First-principles data

When intermetallic SrMgZnSn₂ [P4/nmm, tetragonal] (pair: Mg Zn) is calculated with PET-MAD scaled to r2SCAN, in a cluster expansion on structures that the potential relaxed and DFT didn't (remark: or higher), the DFT-scaled temperature for complete loss of chemical long-range order from an MLIP cluster expansion (CE) is 4000 K.